Calculated properties

InAlN2 (P3m1), +3.6% shear strain between [1-100] and [0001]
functional: HSE06@PBE
theoretical E_gap: 1.22 eV
measured: Al0.5In0.5N (alloy, wurtzite, P63mc): optical gap = 2.56 eV (film, sputtered on sapphire, degenerate n-type 10^20-10^21 cm-3, Burstein-Moss shifted)